DFT results

With r2SCAN meta-GGA, we obtain for TbW2Si2C in P4/mmm (remark: 4f moments left out) a net magnetization of 0.00 μ_B/atom.